Simulation summary

[PBE+D3(BJ)] SiTeO₄ [Cmmm, No. 65], at 20 GPa: atomic volume = 10.4 Å³ per atom
[PBEsol] γ′-TaCo₃, -3% biaxial strain in the (111) plane (remark: doubtful): strain energy = 42.70 meV/atom
[PBE] LaSc₃N₄ [Cmmm, No. 65], Imma order with 42% unlike pairs: formation energy from the elements = -1.55 eV atom⁻¹
[PBEsol] MgCu2 [Fd-3m]: lowest ω_opt(Γ) (< 0 if imaginary) = 111.9 cm-1
[PBE] cubic barium metatitanate (remark: doubtful): harmonic average of the effective mass of holes over crystal directions = 1.186 m₀
[MACE-MPA-0 (machine-learned potential)] LiAu₂N [P4/mmm, No. 123]: lowest ω_opt(Γ) (< 0 if imaginary) = -112.8 cm-1
[PBE] α-aluminium: bulk modulus = 78 GPa [experiment: bulk modulus = 72 GPa (approximate value)]
[PBEsol] CaPb₂Sb₂ [I4/mmm, No. 139], at 4 GPa: N(E) within ~0.2 eV of EF = 0.447 states/eV per atom
[mBJ] magnesium selenate [Cmcm, No. 63], on the lattice of MgSO4: effective mass of electrons = 0.75 m₀
[PBEsol] Ru₂FePb [Fm3̄m, No. 225]: theoretical density = 12.70 g/cm³, mean NN distance = 2.703 angstrom, a-axis length = 6.243 angstrom, avg. NN distance at the Pb site (8 neighbors) = 2.703 angstrom
[PBE+U] Fe₅Zn₃Cr₄O₁₆ [C222, No. 21]: a-axis length = 8.489 angstrom, unit-cell edge length b = 8.559 angstrom, unit-cell edge length c = 8.518 angstrom
[EAM (force field)] CoCu [P6̄m2, No. 187]: bulk modulus = 141 GPa
[PET-OMat-S (machine-learned potential)] RbSr₃AsSe₂ [P4/mmm, No. 123], -1% biaxial strain in the (001) plane: atomic volume = 37.0 Å³ per atom
[PET-OMAD-S (machine-learned potential)] ordered BiBr₀.₅I₀.₅Cl₂, 2D slab, +1% biaxial strain in its plane: strain energy = 0.522 meV/atom, mean in-plane 2D stress (positive = tensile) = 0.151 N/m
[MACE-MPA-0 (machine-learned potential)] D022 NbAl3 [I4/mmm]: atomic volume = 15.5 Å³ per atom
[PBEsol] magnetite (triiron tetraoxide), at 2 GPa: a-axis length = 8.238 angstrom, theoretical density = 5.502 g/cm³, mean NN distance = 1.898 angstrom, shortest Fe–neighbor distance in the first coordination shell = 1.848 angstrom, maximum distance from Fe to its first-shell neighbors = 2.023 angstrom, change in cell volume = -1.036 % [experiment: Fe3O4 (cubic, Fd-3m) at ambient pressure: density = 5180 kg/m³ (293 K); Fe3O4 (magnetite, Fd-3m) at ambient pressure: a = 8.391 Å]